Crystal & Space group & Case & Functional & Result \\
\hline
CoF$_4$Li (11$\bar{1}$) & P2$_1$/c & F-terminated, with LiCoF$_2$ beneath & r2SCAN+U & moment within spheres of topmost atoms (Co) 3.03 μB \\
U2N2Se & P-3m1 & (01-11) surface, ending in N over U & r2SCAN & moment within spheres of topmost atoms (U) 1.53 μB \\
silver manganese phosphate (001) & P$\bar{1}$ & O-terminated, with P beneath & r2SCAN+U & moment within spheres of topmost atoms (Mn) 4.05 μB \\
Y2Co17 & R-3m & (01-12) surface, ending in half a plane of Co over YCo & r2SCAN & moment within spheres of topmost atoms (Co) 2.06 μB \\
CeCoIn$_5$ (100) & P4/mmm & terminated by half a layer of In, with CeCoIn$_2$ beneath & r2SCAN & moment within spheres of topmost atoms (Ce) 1.07 μB; moment within spheres of topmost atoms (Co) 1.26 μB \\
Cu2GaF6 & Pnnm & (100) surface, ending in 2 F over F & r2SCAN & moment within spheres of topmost atoms (Cu) 0.42 μB \\
SRO (001) & P2$_1$/m & O-terminated, with RuO beneath & r2SCAN & moment within spheres of topmost atoms (Ru) 0.93 μB; moment within spheres of topmost atoms (O) 0.09 μB \\
Cr$_3$NSn (110) & P$\bar{4}$m2 & terminated by half a layer of Cr, with CrSnN beneath & r2SCAN & moment within spheres of topmost atoms (Cr) 3.00 μB \\
Ba$_5$FMn$_3$O$_{12}$ (10$\bar{1}$1) & P6$_3$/m & terminated by half a layer of O, with Ba, half a layer of O and O beneath & r2SCAN+U & moment within spheres of topmost atoms (Mn) 1.52 μB \\
GdO$_9$Ta$_3$ (10$\bar{1}$) & P2$_1$/m & terminated by 2 O, with Gd and O beneath & r2SCAN & moment within spheres of topmost atoms (Gd) 6.78 μB \\
CrGa$_2$MoO$_6$ (001) & C2/c & terminated by 3 O, with Ga beneath & r2SCAN+U & moment within spheres of topmost atoms (Mo) 1.52 μB; moment within spheres of topmost atoms (Cr) 2.27 μB \\
MoO$_2$Sn (11$\bar{1}$) & C2/m & O-terminated, with SnMo beneath & r2SCAN+rVV10 & moment within spheres of topmost atoms (Mo) 0.30 μB \\
BMn$_2$O$_4$ (11$\bar{1}$) & P2$_1$/c & O-terminated, with OB beneath & r2SCAN+U & moment within spheres of topmost atoms (Mn) 3.99 μB \\
Fe$_4$HfTa (100) & F$\bar{4}$3m & terminated by half a layer of Hf, with 2 Fe beneath & r2SCAN & moment within spheres of topmost atoms (Hf) 0.43 μB; moment within spheres of topmost atoms (Fe) 2.83 μB; moment within spheres of topmost atoms (Ta) 0.66 μB \\
CoPt & Pmma & (001) surface, ending in Co over Pt & r2SCAN & moment within spheres of topmost atoms (Co) 2.18 μB; moment within spheres of topmost atoms (Pt) 0.40 μB \\
ThCr2Si2-type Co$_2$P$_2$Sr (001) & - & terminated by half a layer of Sr, with P beneath & r2SCAN & moment within spheres of topmost atoms (Co) 0.54 μB \\
ilmenite-type CoMnO$_3$ (0001) & - & Co-terminated, with 3 O beneath & r2SCAN+U & moment within spheres of topmost atoms (Co) 2.40 μB; moment within spheres of topmost atoms (Mn) 2.55 μB \\
eta carbide (Fe$_2$C) & - & (101) facet, Fe-terminated, with C beneath & r2SCAN & moment within spheres of topmost atoms (Fe) 2.43 μB \\
FePd$_3$ (112) & I4/mmm & FePd$_3$-terminated, with FePd$_3$ beneath & r2SCAN & moment within spheres of topmost atoms (Fe) 3.55 μB; moment within spheres of topmost atoms (Pd) 0.26 μB \\
Mn$_3$Sn$_2$ (001) & Pnma & Sn-terminated, with Mn beneath & r2SCAN & moment within spheres of topmost atoms (Mn) 3.99 μB \\
Ba2IrO4 & I41/acd & (103) surface, ending in BaO2 over Ir & r2SCAN & moment within spheres of topmost atoms (Ir) 1.05 μB \\
Fe$_3$Ni$_2$Pd (131) & Cmmm & Fe$_3$Ni$_2$Pd-terminated, with Fe$_3$Ni$_2$Pd beneath & r2SCAN & moment within spheres of topmost atoms (Fe) 3.19 μB; moment within spheres of topmost atoms (Ni) 0.82 μB; moment within spheres of topmost atoms (Pd) 0.32 μB \\
AgF$_{12}$Ta$_2$ (101) & P$\bar{1}$ & terminated by 2 F, with F beneath & r2SCAN+rVV10 & moment within spheres of topmost atoms (Ag) 0.61 μB \\
florenskyite (FePTi) & - & (210) facet, P-terminated, with Ti beneath & r2SCAN & moment within spheres of topmost atoms (Fe) 2.35 μB \\
CoV2S4 & C2/m & (20-1) surface, ending in S over VS & r2SCAN & moment within spheres of topmost atoms (V) 1.33 μB; moment within spheres of topmost atoms (Co) 2.23 μB \\
F$_6$MnSnV (10$\bar{1}$0) & P$\bar{3}$1c & terminated by Mn (out of MnV), with half a layer of F, half a layer of F, V (out of MnV) and Sn$_2$F$_4$ beneath & r2SCAN+U & moment within spheres of topmost atoms (Mn) 3.97 μB; moment within spheres of topmost atoms (V) 2.25 μB \\
IrLiO$_6$Sr$_3$ (010) & C2/c & terminated by 2 Sr, with 2 O beneath & r2SCAN & moment within spheres of topmost atoms (Ir) 0.77 μB \\
CrAu4 & I4/m & (101) surface, ending in half a plane of Cr over Au & r2SCAN & moment within spheres of topmost atoms (Cr) 3.90 μB \\
monoclinic MnSb2S4 & C2/m & (100) surface, ending in Sb over 2 S & r2SCAN+rVV10 & moment within spheres of topmost atoms (Mn) 4.28 μB \\
CrO$_9$V$_3$ (100) & C2/c & terminated by half a layer of Cr, with O beneath & r2SCAN+U & moment within spheres of topmost atoms (Cr) 2.10 μB \\
NaS$_2$Yb (0001) & R$\bar{3}$m & terminated by half a layer of Na, with S beneath & r2SCAN & moment within spheres of topmost atoms (Yb) 0.75 μB \\
BaFe$_2$O$_5$Y (112) & P4/mmm & Fe-terminated, with 2 O beneath & r2SCAN+U & moment within spheres of topmost atoms (Fe) 3.12 μB \\